A Ga atom (neighbours O at 1.86, 1.86 and 1.87 Å; H at 1.54 Å; nearest metal Zn at 2.85 Å; 1.54 Å from the defect) at an O vacancy holding one H (charge -1; as H on metal; the missing O was bonded to 2 Ga and 1 Zn; nearest metals Ga at 1.6 Å, Zn at 1.7 Å, Ga at 2.1 Å, Ga at 3.1 Å and Zn at 3.5 Å) in a-InGaZnO4 obtained at a quenching rate of 3 K ps⁻¹ was studied in HSE06 ΔSCF on r2SCAN geometries (remark: not checked against measurements; a learned potential made the glass; it may ionize in a larger cell; metals trap two of the electrons, and in HSE06 such forms are almost never as stable as charge +1; without the cell's charged background, about 0.2 eV higher per unit of positive charge), where its Ga 2p core-level shift (CLS) from the mean Ga binding energy in the pristine film equals -0.30 eV.